First-principles data

## a-SiO₂ (4.1 OH/nm²), reaction O-H* + MoCl5 → O-MoCl4* + HCl at a full inhibitor layer of (dimethylamino)trimethylsilane (bound by SiMe3(NMe2) + H* → SiC3H9* + C2H7N; 2.8 per nm²), less one molecule per cell,, 1.45 nm² periodic slab, gas held at 10 Pa
transition-state theory on HSE06-D3(BJ)//r2SCAN+rVV10 results
remark: not checked against measurements; one patch of a glass that a learned potential made; the slab has a lower form; with estimated vibrations
log10 of the net turnover frequency in s⁻¹ at 250 °C, neglecting competing reactions: -2.2
log10 of the net turnover frequency in s⁻¹ at 400 °C, neglecting competing reactions: -1.9
log10 of the net turnover frequency in s⁻¹ at 550 °C, neglecting competing reactions: -1.6

## amorphous Si3N4 with 4.3 NH2 and 4.3 NH per nm², reaction N-H* + Ru(tmm)(CO)3 → N-Ru(CO)3(tmm·H)* (Ru(tmm)(CO)3 = tricarbonyl(trimethylenemethane)ruthenium) at a full inhibitor layer of butanoic acid (bound by nPrCOOH + NH2* → C4H7O2* + NH3; 4.3 per nm²), less one molecule per cell,, 1.16 nm² cell, gas at 10 Pa
transition-state theory on optB88-vdW//r2SCAN+rVV10 results
remark: not checked against measurements; its edge-sharing tetrahedra may be unusually reactive; no saddle was found; one patch of a glass that a learned potential made; the product can fall back, so it assumes a further step that takes 1 s; the products lie above the transition state; the slab has a lower form; with estimated vibrations
log10 of the net turnover frequency in s⁻¹ at 150 °C, neglecting competing reactions: -28.1
log10 of the net turnover frequency in s⁻¹ at 250 °C, neglecting competing reactions: -25.3
log10 of the net turnover frequency in s⁻¹ at 350 °C, neglecting competing reactions: -23.4

## amorphous HfO2 with 6.7 OH per nm², reaction O-H* + MoO2Cl2 → O-MoO2Cl* + HCl at a full inhibitor layer of 3-hexyne (bound by hexyne + H* → C6H11*; 2.5 per nm²), 1.19 nm² cell, gas at 10 Pa
transition-state theory on HSE06-D3(BJ)//r2SCAN+rVV10 results
remark: not checked against measurements; an unconfirmed saddle; one patch of a glass that a learned potential made; with estimated vibrations
log10 of the net turnover frequency in s⁻¹ at 250 °C, neglecting competing reactions: -2.9
log10 of the net turnover frequency in s⁻¹ at 400 °C, neglecting competing reactions: -2.4
log10 of the net turnover frequency in s⁻¹ at 550 °C, neglecting competing reactions: -2.1

## bare Ru(0001), reaction [C5H14NSi]* + Hf(NMe2)4 → NMe2* + [C5H14NSi]Hf(NMe2)3* (Hf(NMe2)4 = tetrakis(dimethylamido)hafnium) at a full inhibitor layer of (dimethylamino)trimethylsilane (bound by SiMe3(NMe2) → SiC5H14N* + ½ H2; 1.9 per nm²), 1.57 nm² cell, gas at 10 Pa
transition-state theory on r2SCAN+rVV10 results
remark: not checked against measurements; from a constrained structure, not a true saddle; the product can fall back, so it assumes a further step that takes 1 s; with estimated vibrations
log10 of the net turnover frequency in s⁻¹ at 150 °C, neglecting competing reactions: -21.3
log10 of the net turnover frequency in s⁻¹ at 250 °C, neglecting competing reactions: -20.0
log10 of the net turnover frequency in s⁻¹ at 350 °C, neglecting competing reactions: -20.0

## clean W(110) surface, reaction Si2Cl6 → Si(SiCl3)Cl2* + Cl* at a full inhibitor layer of butanethiol (bound by BuSH → C4H9* + S* + ½ H2; 2.7 per nm²), 1.48 nm² periodic slab, gas held at 10 Pa
transition-state theory on optB88-vdW//r2SCAN+rVV10 results
remark: not checked against measurements; from a constrained structure, not a true saddle; the product can fall back, so it assumes a further step that takes 1 s; the true top may be higher; with estimated vibrations
log10 of the net turnover frequency in s⁻¹ at 250 °C, neglecting competing reactions: -10.3
log10 of the net turnover frequency in s⁻¹ at 400 °C, neglecting competing reactions: -11.2
log10 of the net turnover frequency in s⁻¹ at 550 °C, neglecting competing reactions: -11.8